orthorhombic CdS$_{2}$Se$_{3}$Zn$_{4}$ (100) surface (space group Imm2), 3.9 Å thin film by DFT-r2SCAN -> surface formation energy 0.36 J/m^2
tetragonal MoNTi (110) surface (space group I4$_{1}$md), 4.4 Å thin film by DFT (LDA) (remark: doubtful: it includes the strain energy of another functional's geometry) -> surface formation energy 3.08 J/m^2
Hf2MoPtSi2 (space group Pmc21), (010) surface, 15.4 Å film by SCAN+rVV10 (remark: doubtful: it includes the strain energy of another functional's geometry) -> surface formation energy 2.63 J/m^2
monoclinic CuGaMg$_{4}$ (001) surface (space group C2/c), 7.2 Å thin film by SG4 (remark: doubtful: it includes the strain energy of another functional's geometry) -> surface formation energy 1.02 J/m^2
tetragonal Sc$_{4}$Zn (101) surface (space group I4/mmm), 12.7 Å thin film by PET-OMat-S (machine-learned potential) -> surface formation energy 1.23 J/m^2
CaY2Au2CuIn3 (space group Amm2), (110) surface, 3.6 Å film by DFT-PBEsol -> surface formation energy 1.15 J/m^2
monoclinic Mo$_{8}$V$_{3}$ (100) surface (space group C2/m), 9.4 Å thin film by r2SCAN+SOC -> surface formation energy 3.28 J/m^2
Ga2Al3N5 (space group I4/mmm), (110) surface, 8.2 Å film by DFT (LDA) -> surface formation energy 1.40 J/m^2
cubic GaLiPtZr (110) surface (space group F-43m), 4.4 Å thin film by BEEF-vdW (remark: doubtful: it includes the strain energy of another functional's geometry) -> surface formation energy 1.55 J/m^2
tetragonal FMnRaSb (100) surface (space group P4/nmm), 9.0 Å thin film by HSE03 (remark: not the ground state; doubtful: it includes the strain energy of another functional's geometry) -> surface formation energy 0.95 J/m^2
IrPt (space group I41/amd), (001) surface, 11.6 Å film by DFT-r2SCAN -> surface formation energy 2.61 J/m^2
LaTa2Ru3 (space group P4/mmm), (110) surface, 4.4 Å film by DFT-HSE06 (remark: doubtful: it includes the strain energy of another functional's geometry) -> surface formation energy 1.97 J/m^2